[DD-PBE0 on HSE06 geometries] zinc-blende gallium arsenide (space group F-43m, cubic), Cl on the As site (ClAs), charge +1, spin 1/2, about C3v symmetry, nucleus: As with 4 Ga at 2.44 to 2.45 Å, 10.19 Å from the atom with the most spin, mean of 3 alike (remark: this charge is never the stable one; the isotropic part lacks core polarization): isotropic ⁷⁵As hyperfine coupling a = 19.1 MHz, axial ⁷⁵As hyperfine coupling b (A∥ = a + 2b) = 0.31 MHz